Ni2DyGe2 [I4/mmm] was studied in r2SCAN meta-GGA (remark: 4f moments left out), where its magnetic moment per atom equals 0.00 μ_B/atom.

Within VASP (PBEsol), 10^16.8 cm⁻³ Be-doped GaAs from growth at 900 °C and anion share 0.5 is found to have a log10 of the hole concentration in cm⁻³ of 16.86, a log10 of the compensating charge concentration in cm⁻³ of 14 and a chemical-potential supersaturation of -1.51 eV.

Within r2SCAN meta-GGA, the (011) surface of PON [I212121] is found to have a surface energy σ of 1.27 J m⁻².

Within HSE06 hybrid DFT, PbCs2B6O12 [R-3] is found to have a theoretical energy gap of 4.79 eV.